According to PBE, cubic TiZrBa2O6 (#225) ((001) plane strained biaxially by +4.5%) has a theoretical minimum direct energy gap of 2.005 eV. At the HSE06+D3(BJ) level, Cs6OBr4 (R-3c) shows a theoretical minimum direct energy gap of 2.898 eV. According to PBEsol, rhombohedral Zn4MgS3Se2 (#160) ((0001) plane strained biaxially by -0.8%) has a theoretical minimum direct energy gap of 1.623 eV. At the PBEsol level, rhombohedral Al2GaLuO6 (#146) shows a theoretical minimum direct energy gap of 3.715 eV. At the BLYP level, tetragonal TiO2 (#137) shows a theoretical minimum direct energy gap of 2.560 eV. When TiO2 (anatase, I41/amd) is measured, the smallest direct gap is 3.5 eV. According to LDA, orthorhombic H2Mg2SiO5 (#44) has a theoretical minimum direct energy gap of 4.500 eV. At the HSE06 level, a nanosheet of ZnSnSSe (at the lattice parameters of SnCdSSe) shows a theoretical minimum direct energy gap of 1.051 eV. According to r2SCAN+rVV10, trigonal Mo3WSeTe7 (#156) has a theoretical minimum direct energy gap of 0.823 eV. At the GLLB-SC level, wurtzite SiGe (#186) shows a theoretical minimum direct energy gap of 0.903 eV. According to GW (G0W0 from LDA), trigonal PdCs2C2 (#164) (P = 1 GPa) has a theoretical minimum direct energy gap of 2.437 eV. At the GW (G0W0 from PBE) level, orthorhombic Na3PAs2Br2 (#42) shows a theoretical minimum direct energy gap of 2.145 eV. According to GW (G0W0 from LDA), wurtzite CuCl (P63mc) (+3% biaxial strain in the (0001) plane) has a theoretical minimum direct energy gap of 1.740 eV. As measured, unstrained CuCl (F-43m) has a band gap of 3.3 eV (at the zone centre). According to LDA, rhombohedral AlIn2ScO6 (#146) has a theoretical minimum direct energy gap of 2.614 eV. According to LAK, rhombohedral SnMg2GeO6 (#146) has a theoretical minimum direct energy gap of 4.039 eV. At the GW (G0W0 from PBE) level, rhombohedral Sn2Ni2ZrHf (#160) ((11-20) plane strained biaxially by +3%) shows a theoretical minimum direct energy gap of 0.840 eV. At the PBEsol level, Ba3W2O9 (R-3c) shows a theoretical minimum direct energy gap of 3.447 eV. At the HSE06 level, rhombohedral Ga7P5As2 (#160) ((10-10) plane strained biaxially by -1.5%) shows a theoretical minimum direct energy gap of 1.882 eV. At the PBEsol level, normal spinel Ga2MnO4 shows a theoretical minimum direct energy gap of 0.966 eV. At the GW (G0W0 from PBE) level, monoclinic SiWO5 (#6) shows a theoretical minimum direct energy gap of 4.380 eV. According to LDA (VWN), HfZrO4 (P21/m) has a theoretical minimum direct energy gap of 4.239 eV. According to HSE06@PBE, trigonal BiNaSeTe (#156) has a theoretical minimum direct energy gap of 1.114 eV. At the r2SCAN level, W2Mo2STe7 (Pm) shows a theoretical minimum direct energy gap of 0.864 eV. At the HSE06@PBE level, monoclinic Al2GaInP4 (#6) (+0.75% uniaxial deformation along [010]) shows a theoretical minimum direct energy gap of 2.215 eV. According to PBE, monoclinic GeSn2N4 (#11) has a theoretical minimum direct energy gap of 0.350 eV.